At the scalar-relativistic ωB97M-V level, a two-atom system of uncharged Ti and Mo in free space (ΔE = E_pair − ΣE_atom, lowest electronic state identified) (remark: not checked against measurements) shows an interaction energy (2 Å apart) of -1.163 eV.